DFT results

Formula, Case, Theory, Effective coordination number (ECN) of N, Average bond length of N [Å]
"Sr-Ge co-doped h-BN-like GaN (16.7% Sr, 16.7% Ge of cation sites), constrained to be planar", "fully relaxed Ga32Sr8Ge8N48 supercell, one special quasi-random structure", r²SCAN+rVV10, 3.1, 1.946
ZB GaN containing 16.7% magnesium and 8.33% tantalum (cation basis), "fully relaxed Ga36Mg8Ta4N48 supercell, one special quasi-random structure", r²SCAN+rVV10, 3.9, 1.963